Hf2V [P-3m1] by PBE → ρ 11.39 g/cm3, average distance from each atom to its closest neighbor 2.810 Å, length of lattice vector a 3.150 Å, c-axis lattice parameter 13.84 Å, average of the 12 shortest interatomic distances from the V site 2.906 Å
trigonal Ga5InN6 [P3m1, no. 156] by r2SCAN → effective mass of electrons 0.14 m_e
2H-Si0.5Ge0.5, +2% uniaxial strain along [1-100], other dimensions held by r2SCAN → computed energy band gap 0.5 eV; vs experiment: Si0.5Ge0.5 (alloy, amorphous): optical gap 1.43 eV (film, hydrogenated a-Si,Ge:H, about 50 at.% Ge, magnetron sputtered, Tauc plot)
rhombohedral AgBiPI [R3m, no. 160] by PBE+D3(BJ) → length of lattice vector a 4.081 Å, c-axis lattice parameter 21.66 Å, ρ 7.571 g/cm3, average distance from each atom to its closest neighbor 2.814 Å